{"compound": "MoN", "space_group": "Pnma", "system": "O_i defect, O pushes one N aside and takes its lattice position, O2 atmosphere at 1 bar, barring compound formation", "method": "DFT-r2SCAN", "remark": "not checked against measurements; the defect's cell may have distorted, which slightly raises its energy; the lowest interstitial has a host atom off its site, which may take a high barrier to reach; in the undisturbed crystal it would dissolve less, bind to vacancies much more strongly and perhaps move faster", "log10 of the equilibrium concentration of dissolved O in atoms per host atom at 100 °C": -16.0, "log10 of the equilibrium concentration of dissolved O in atoms per host atom at 400 °C": -10.8, "log10 of the equilibrium concentration of dissolved O in atoms per host atom at 800 °C": -8.4}